Simulation summary

- Al3Lu9SO2 (No. 164): HSE incompressibility 84 GPa
- Al3Au7 (No. 12): PET-OMat-S (machine-learned potential) VRH shear modulus G 15.03 GPa, Young's modulus (Voigt–Reuss–Hill average) 42.60 GPa, Poisson's ratio (Hill) 0.417, longitudinal wave velocity of the polycrystalline aggregate 2.758 km s⁻¹, polycrystalline transverse sound velocity 1.043 km s⁻¹, θD from elastic constants 135.6 K
- MnRb2Br4 (No. 69), -1% uniaxial deformation along [001]: BLYP largest local magnetic moment (spin contribution) 4.463 μB
- Cu7Ag (No. 10): r²SCAN (remark: doubtful: it includes the strain energy of another functional's geometry) ΔHf 0.07 eV atom⁻¹
- hexagonal diamond Si (P63/mmc), +2.25% shear strain between [11-20] and [0001]: DFT-LDA elastic strain energy 1.514 meV atom⁻¹, shear stress component 1.100 GPa
- GaRhIrTi (No. 119): OFR2 (remark: doubtful: it includes the strain energy of another functional's geometry) ΔHf -0.87 eV atom⁻¹
- Pb7Ir2Ca (No. 139): PET-OMat-S (machine-learned potential) softest optical mode frequency at q = 0 (negative if unstable) 30.54 cm⁻¹
- C18H4F4N4S4 (No. 2), pressurized to 3 GPa: HSE06+D3 calculated minimum direct energy gap 2.140 eV, hole eff. mass (directional harmonic avg.) 1.372 m0
- Ag3Ta5 (No. 12), using the Mo5Ag3 cell parameters: r²SCAN (remark: doubtful: the result may have an error that comes from the set-up or the analysis) average distance from the Ta site to the atoms in its nearest-neighbour shell 2.928 Å
- Co5Ir2Ni3 (No. 156): r²SCAN electronic density of states near the Fermi level (within about 0.2 eV) 0.869 states/eV per atom, spin polarization ratio near the Fermi energy -59.43 %, largest local magnetic moment (spin contribution) 2.044 μB
- CoCa3O (No. 221): r2SCAN-L (remark: doubtful) net spin moment 0.17 μ_B/atom
- C2H6N4Se2 (No. 14), pressurized to 1.5 GPa: rVV10 hole eff. mass (directional harmonic avg.) 1.219 m0